Crystal & Space group & System & Method & Energy measured from that of the Pm ordering with an unlike-pair fraction of 50% [meV/atom] \\
\hline
Mo$_4$S$_5$Se$_3$ & Pm, monoclinic & Pm order with 55% unlike pairs & SevenNet-l3i5+D3(BJ) (machine-learned potential) & -5.213 \\